Calculated properties

1. Pb₄HfZrSn₂O₁₂ in Amm2: WC (remark: doubtful: it includes the strain energy of another functional's geometry) heat of formation -1.97 eV per atom
2. NaGeNO in Pca2₁, (100) surface plane, 14.0 Å film: DFT-PBEsol mean distance to the closest neighbouring atom 1.898 Å, film thickness measured between the outermost atomic centers 12.48 Å, shortest nearest-neighbor distance 1.726 Å
3. PbGe₉ in Cm: PET-MAD-S 1.6 (machine-learned potential) mean atomic volume 24.8 Å³/atom
4. zinc-blende AlAs, neutral As_{Al} center, 32-atom cell, As-rich: MACE-MPA-0 (machine-learned potential) defect formation energy 0.83 eV
5. Ge2S3Se, sheet: PBEsol+D3(BJ) (remark: doubtful) CBM depth below vacuum 5.93 eV
6. BiNbO₄ in P2/c, Ta_{Nb} center, 1 in 4: r²SCAN+rVV10 (remark: doubtful: it includes the strain energy of another functional's geometry) substitution energy E_sub -1.12 eV
7. Sc3In2N5 in Immm: PET-MAD-S 1.6 (machine-learned potential) mean atomic volume 11.8 Å³/atom
8. MgSiO₃ in Imm2: SevenNet-l3i5 (machine-learned potential) heat of formation -2.57 eV per atom [measured: MgSiO3 (enstatite, Pbca): formation enthalpy = -1545.6 kJ/mol, or -3.2038 eV/atom (298 K, assessed for consistency with phase equilibria)]
9. RuRhAl₂ in P4/mmm: DFT-PBEsol near-Fermi-level density of states (DOS, window half-width ≈ 0.2 eV) 0.409 states/eV per atom, average v_F 5.482 10⁵ m/s
10. Hf₇TiC₄N₄ in Pmm2, W_{Hf} center (site 5 of 5), 1 in 14: DFT-PBE near-Fermi-level density of states (DOS, window half-width ≈ 0.4 eV) 0.252 states/eV per atom
11. LuYIr₆B₂C₂ in P-6m2: SCAN (remark: doubtful: it includes the strain energy of another functional's geometry) heat of formation -0.34 eV per atom
12. AgCuIn4 in I422, neutral Ag vacancy, 24-atom cell: DFT-r2SCAN average outward displacement of the defect's nearest neighbors -0.112 Å, greatest distance moved by any host atom 0.146 Å